DFT (r2SCAN) run on Y4GeSe3 [I4/mmm], (100) surface finished: γ_surf = 0.65 J m⁻²
DFT (r2SCAN) run on Ti8C2N3 [R-3m], (01-12) surface finished: γ_surf = 1.95 J m⁻²
DFT (r2SCAN) run on Sc2Ti2O7 [Fd-3m], (210) surface (remark: perhaps lowered by a distortion) finished: γ_surf = 1.18 J m⁻²
r²SCAN+rVV10 run on As4S4 [C2/c], (021) surface finished: γ_surf = 0.18 J m⁻²
DFT-PBEsol run on TbTa2Os2 [I4/mmm], (105) surface finished: γ_surf = 2.19 J m⁻²
DFT (r2SCAN) run on CoSi4 [I4/mmm], (100) surface, spin-unpolarized finished: γ_surf = 1.29 J m⁻²
DFT (r2SCAN) run on keithconnite (Pd20Te7), (02-21) surface finished: γ_surf = 0.89 J m⁻²
r²SCAN+rVV10 run on LiGa2AsSe2 [I-4m2], (116) surface finished: γ_surf = 0.63 J m⁻²